Calculated properties

compound, symmetry, case, theory, E_strain [meV atom⁻¹], avg. in-plane stress (+ = tension) [GPa]
trigonal Al10WTi, P312, ε_biax = +1% in the (0001) plane, MACE-MPA-0 (machine-learned potential), 2.276, 2.302